First-principles data

Si–Ge bond oxidation in Si(GeH3)(OH)2-GeH3 (SiGe cluster model) by aqueous H2O2, no further explicit waters, etchant at 1 mol/L, one-step oxidation
functional: PBE0-D3(BJ)/SMD//B3LYP-D4
remark: this method missed its lab check; ωB97M-V's barriers for Ge and SiGe are far above those from measured etch rates
Gibbs energy of activation at 25 °C taken as the largest increase from the reactants or any preceding minimum: 111.7 kJ/mol
lg(k/s⁻¹) per bond from Eyring theory at 25 °C and c(etchant) = 1 mol/L: -6.8

substitutional Sb on the Ta site in amorphous Cu50Ta50, mean over sites
functional: PBEsol on r²SCAN geometries
remark: not checked against measurements; a learned potential made the glass; only 2 sites gave a value
site-substitution energy against elemental bulk Sb and Ta: 0.06 eV

non-crystalline In-Ga oxide of metal composition In:Ga = 1:1, In atom (with a share of the trapped electrons; neighbours O at 2.07, 2.17, 2.48 and 2.62 Å; nearest metal In at 2.73 Å; 2.67 Å from the defect) at interstitial H (charge -1; as a hydroxyl; nearest metals Ga at 2.4 Å, Ga at 2.6 Å, Ga at 2.6 Å, In at 2.7 Å and In at 3.4 Å)
functional: HSE06 ΔSCF on r²SCAN geometries
remark: not checked against measurements; a learned potential made the glass; metals trap two of the electrons, and in HSE06 such forms are almost never as stable as charge +1; without the cell's charged background, about 0.2 eV higher per unit of positive charge
In 3d chemical shift in binding energy, referenced to the average of all In sites in the defect-free film: -0.31 eV

baddeleyite-type HfO2, Mg–N defect pair (Mg(Hf)–N(O)), charge 0, spin 1/2, on the O site with 3 Hf at a mean 2.08 Å, about C1 symmetry, nucleus: Hf with 6 O at 2.09 to 2.19 Å and 1 N at 2.21 Å, 2.21 Å from the atom with the most spin
functional: PBEsol on HSE06 geometries
remark: the isotropic part lacks core polarization
¹⁷⁷Hf Fermi contact hyperfine interaction: -20.1 MHz
¹⁷⁷Hf dipolar HFC A_dip (A∥ = A_iso + 2A_dip): -0.65 MHz

diamond(111), with one H on each top C atom, after adsorbing 2.3 O per nm², 0.88 nm² cell
functional: r²SCAN+rVV10
remark: from a provisional projection
mean O-C ICOHP for added O bonded to 1 C and 1 H: -11.34 eV
average O–C bond order (ICOBI) for added O coordinated to 1 C and 1 H: 0.93
average O–H ICOHP of added O atoms bonded to 1 C and 1 H: -9.50 eV
mean O-H bond order ICOBI for added O bonded to 1 C and 1 H: 0.78

reaction Ta((CH3)3CN)(HN(CH3)2)(N(CH3)2)2N* → Ta((CH3)3CN)(N(CH3)2)2N* + HN(CH3)2* on N-terminated ε-TaN(10-11)
functional: harmonic transition-state theory on rev-vdW-DF2
remark: this method missed its lab check on barriers
log10 of the forward rate constant in s⁻¹ at 200 °C: 9.7
log10 of the forward rate constant in s⁻¹ at 300 °C: 10.4
log10 of the forward rate constant in s⁻¹ at 400 °C: 10.9
log10 of the backward rate constant in site⁻¹ s⁻¹ at 300 °C and unit coverages: -5.7

an O vacancy near the interface of HfO2 on Ga-terminated GaAs(001), 3.5 Å into the amorphous HfO2 from interface 2, the lower cation-terminated (001) face of GaAs against HfO2, at a site bonded to 2 Hf
functional: HSE06
remark: one site in one model; the defect moves or rebonds away from this site
total spin moment in charge state +2: 0.00 μ_B
nearest Hf–Hf spacing across the vacancy for q = +2: 4.01 angstrom

the aqueous cleavage of the Ge-N bond of GeF3-NH2 (a cluster model of the oxidised surface of a nitride of Ge) by HF, 3 further explicit waters, etchant at 1 mol/L, associative path
functional: r²SCAN-D4/SMD//B3LYP-D4
remark: this method missed its lab check; no saddle was found, so a constrained structure stands in for it
ΔG_TS1 vs. isolated reactants (Ge–F bond making plus 2 H transfers, T = 25 °C): 29.1 kJ/mol

rutile GeO2, substitutional Zn on the Ge site (Zn(Ge)), net spin 2 μB at charge 0 and 1 μB at charge -1, in a metastable form at charge 0
functional: HSE06
remark: such values missed their lab check
accepting-mode phonon energy ħΩ for charge state 0, along the 0/-1 configuration coordinate: 36 meV
lattice relaxation energy in charge state -1, starting from the relaxed structure of charge state 0: 0.88 eV
Huang–Rhys factor in charge state -1, starting from the geometry of charge state 0: 19
accepting-mode phonon energy ħΩ for charge state -1, along the 0/-1 configuration coordinate: 37 meV
emission FWHM at 0 K for electron capture in charge state 0: 0.49 eV

Ge at the Σ11 (113)[1-10] symmetric tilt grain boundary in fcc Cu, one solute atom per 0.85 nm²
functional: r²SCAN
remark: this method missed its lab check
ΔE_seg for the most stable segregation site, bulk Cu substitutional reference (negative = attractive): -0.15 eV

transition state for the gas-phase ligand-exchange reaction NiCl2 + Al(C2H5)3 → Ni(C2H5)Cl + Al(C2H5)2Cl, singlet path, step 2 of 2
functional: ωB97X-D3(BJ)
Ni-Cl bond length (bond that breaks during the reaction): 2.22 angstrom
Mayer bond order (MBO) of the Ni–Cl bond cleaved during the reaction: 0.58
Al-C bond length (bond that breaks during the reaction): 2.91 angstrom
Mayer bond order (MBO) of the Al–C bond cleaved during the reaction: 0.09
nickel–carbon distance for the bond that the reaction forms: 1.90 angstrom
Mayer bond order for the nickel–carbon bond established in the course of the reaction: 0.96

gas-phase dissociative ionization e⁻ + SiCl2(py) → SiCl(py)⁺ + Cl + 2 e⁻, py: pyridine
functional: CCSD(T)//ωB97X-D3(BJ)
remark: not checked against measurements
thermodynamic threshold energy at 0 K: 9.96 eV